Calculated properties

Formula; Space group; Method; Remark; Calculated band gap on the k-point mesh, which may exceed the true gap (0 if below 0.1 eV) [eV]
GdReB4; Pbam, #55; PBE+U; -; 0.00
Sc2Fe3Ge5; Ibam, #72; DFT (PBE); -; 0.00
CrNi2P2O8; P2_1/c, #14; r2SCAN meta-GGA; -; 0.69
PrCrB4; Pbam; DFT (PBE); 4f levels left out; 0.00
V4Ru3Cu9; P-6m2, #187; DFT (PBE); -; 0.00
LuMn4As2; P4_2/mnm, #136; DFT (PBE); -; 0.00
Ru3NiGe6; P-4c2, #116; DFT (PBE); -; 0.00
RbZnMnF6; Imma, #74; PBE+U; -; 1.84